{"formula": "Mg on the Si site at the (011) twin boundary in C54 TiSi₂", "case": "A = 1.13 nm² per solute, unit cell set with c > b > a", "xc": "RPBE", "remark": "not checked against measurements; the fracture surfaces are metastable", "Rice-Wang change in cleavage work per impurity atom (negative when embrittling), impurity at its minimum-energy site on either cleaved surface [eV]": -1.35}
{"formula": "reaction Ru(Me-amd)2(CO)2* → Ru(Me-amd)(CO)2* + Me-amd* on Al-terminated RuAl(100)", "case": "Me-amd: N,N'-dimethylacetamidinate", "xc": "rev-vdW-DF2", "remark": "this method missed its lab check; the saddle is mainly another motion than the bond's breaking", "reaction barrier measured from the adsorbed reactant [eV]": 1.00, "transition-state energy referenced to the vapour-phase reactant [eV]": -1.19}
{"formula": "initially clean Ge(100)-p(2×2) with buckled dimers after adsorption of 12.5 O atoms per nm²", "case": "1.28 nm² supercell", "xc": "r²SCAN+rVV10", "remark": "a rebuilt layer, which a real surface needn't reach", "number of severed backbonds in the slab cell": 18}
{"formula": "indium zinc oxide (amorphous, 1 In per 5 Zn)", "case": "O atom (bonded to 1 In and 3 Zn; 3.31 Å from the defect) at an O vacancy holding one H (charge +1; as H on metal; the missing O was bonded to 1 In and 4 Zn; nearest metals Zn at 1.8 Å, Zn at 2.2 Å, In at 2.2 Å, Zn at 2.6 Å and Zn at 2.7 Å)", "xc": "LAK on r²SCAN geometries", "remark": "such values missed their lab check; a learned potential made the glass; the sign means little, as η is near 1", "¹⁷O NMR quadrupolar coupling parameter C_Q [MHz]": -1.78}
{"formula": "second activated complex in the rupture of the Si–N bond of Si(NH₂)₂F–NHSiH₃ (a cluster mimicking silicon nitride) by OH⁻ in aqueous medium", "case": "3 further explicit waters, etchant at 1 mol/L, associative path; at this point: H transfer", "xc": "ωB97M-V/SMD//B3LYP-D4", "Wiberg bond order (WBO) of the silicon–nitrogen bond to the leaving group": 0.47, "net atomic charge of the silicon centre from intrinsic atomic orbitals [e]": 1.79, "IAO atomic charge on the departing N atom [e]": -1.03}
{"formula": "(CH₃)₃CN(ads) layer on Mo₂N(001) (β phase, Mo/N-term.)", "case": "supercell area of 1.08 nm²", "xc": "optB88-vdW//rev-vdW-DF2", "remark": "not checked against measurements", "E_f/adsorbate (mean) at 0.9 per nm², gas references CH₄, NH₃ and H₂ [eV]": 1.28, "E_f/adsorbate (mean) at 1.9 per nm², gas references CH₄, NH₃ and H₂ [eV]": 1.31, "E_f/adsorbate (mean) at 2.8 per nm², gas references CH₄, NH₃ and H₂ [eV]": 1.60, "E_f/adsorbate (mean) at 3.7 per nm², gas references CH₄, NH₃ and H₂ [eV]": 1.70}
{"formula": "vapor-phase Hf(NH₃) splitting into one hafnium atom and NH₃", "xc": "ωB97M-V//ωB97X-D3(BJ)", "remark": "not checked against measurements; an atom's spin-orbit lowering may be too small", "bond cleavage energy at 0 K [eV]": 0.52}
{"formula": "surface reaction IrF₆* + AlCl₂* ⟶ IrF₅* + AlCl₂F* on the Al/Ir-terminated IrAl(110) slab", "xc": "rev-vdW-DF2", "remark": "this method puts whole depositions too far uphill; the surface itself rearranges", "reaction energy relative to isolated adsorbed species, without coadsorbate interactions [eV]": -2.84}